## Ba2AgAuO4 (C2/m)
DFT-HSE06 results
ΔHf: -1.45 eV atom⁻¹

## Ti6SeO5 (P-62m)
LAK results
remark: doubtful: it includes the strain energy of another functional's geometry
ΔHf: -2.16 eV atom⁻¹

## Sr2LaNbO6 (R-3)
r2SCAN+D3(BJ) results
ΔHf: -3.32 eV atom⁻¹

## CaIn2PbBr6 (R3)
DFT-r2SCAN results
ΔHf: -1.40 eV atom⁻¹

## ordered Zn0.25Cd0.5Hg0.25S (P-42m)
DFT-r2SCAN results
ΔHf: -0.71 eV atom⁻¹

## Ta3Ir (Pm-3n)
DFT-r2SCAN results
ΔHf: -0.54 eV atom⁻¹

## ordered In0.75Al0.25P0.5Sb0.5 (Pmm2)
DFT-r2SCAN results
ΔHf: -0.29 eV atom⁻¹

## Bi3AsSe6 (R3m)
DFT (LDA) results
ΔHf: -0.25 eV atom⁻¹

## KLiHgTe2 (I-4m2)
DFT-r2SCAN results
ΔHf: -0.87 eV atom⁻¹

## In2AlP2As (P3m1)
DFT-r2SCAN results
ΔHf: -0.46 eV atom⁻¹

## CdZr2N (R3m)
DFT-PBEsol results
ΔHf: -1.06 eV atom⁻¹

## Ir5Tl (Cmmm)
PET-OMat-S (machine-learned potential) results
ΔHf: 0.33 eV atom⁻¹